Computed values

We ran PBE+D3(BJ) on an atomically thin sheet of monoclinic Hf₃TaSe₈ (space group C2/m, No. 12) (1L) and found that its mean nearest-neighbour distance is 2.639 Å, its thickness between the outermost atoms is 3.233 Å, its lattice parameter a is 3.650 Å and its b-axis length is 12.66 Å.
When a sheet of PtSTe (space group P3m1) (2 layers) is calculated with DFT (PBE) (remark: doubtful), the electronic density of states near the Fermi level (within about 0.2 eV) is 0.185 states/eV per atom.